- Ca4Ga6O13 in I-43m: DFT-r2SCAN static dielectric constant ε0 7.1
- BeInAlSeS3 in P1: DFT-r2SCAN static dielectric constant ε0 8.5